First-principles data

DFT (r2SCAN) run on trigonal Cs2NbF6 (P-3m1) finished: mean spins with what they induce (Nb) = 1 μB
r2SCAN+rVV10 run on rhombohedral Ba3Al3P5 (R-3c) finished: electrons per atom (filled shells, Ba 5p) = 6.0, band centre from the valence band top (filled shells, Ba 5p) = -13.13 eV, electrons per atom (filled shells, Al 3p) = 1.9, electrons per atom (filled shells, P 3p) = 4.4, band centre from the valence band top (filled shells, P 3p) = -2.03 eV
DFT (r2SCAN) run on orthorhombic Ca2Ga3Al (Fmmm) finished: resistivity times mean free path along worst axis = 22.4 ×10⁻¹⁶ Ω m²
DFT (r2SCAN) run on orthorhombic Ni8Zn2As (Immm) finished: nearest neighbours (Ni–As) = 2.25 Å, nearest neighbours (Ni–Zn) = 2.41 Å, nearest neighbours (Ni–Ni) = 2.45 Å